biaxially strained Cl-covered Si(001)-(2×1), ε = −1.5%, reaction GeH4(g) + Cl* → H* + GeH3Cl(g) (exchange with a surface group; the two bonds swap partners) at a surface Si atom, periodic surface cell, 2.29 nm² by ωB97M-V//r2SCAN+rVV10 with a CCSD(T) cluster correction (remark: not checked against measurements) -> ΔE_ads before reaction (negative if bound) -0.16 eV, energy change on going from the separated reactants to the separated products 0.23 eV, product-complex energy relative to the separated reactants (products adsorbed, not yet desorbed) 0.21 eV
α-cristobalite SiO2(101) with 4.9 single Si-OH groups per nm², reaction O-SiPh(OMe)2* + H2O → O-Si(OH)(OMe)2* + C6H6 (co-reactant's ligand exchange; following O-H* + SiPh(OMe)3 → O-SiPh(OMe)2* + MeOH; the grafted Si is bonded to one O of the surface), periodic surface cell, 1.63 nm² by r2SCAN+rVV10 (remark: not checked against measurements) -> ΔE_ads before reaction (negative if bound) -0.77 eV, energy change on going from the separated reactants to the separated products -0.87 eV, E_rxn at the most stable site found (separated products vs. separated reactants) -1.10 eV, product-complex energy relative to the separated reactants (products adsorbed, not yet desorbed) -1.24 eV, desorption energy of the volatile product 0.37 eV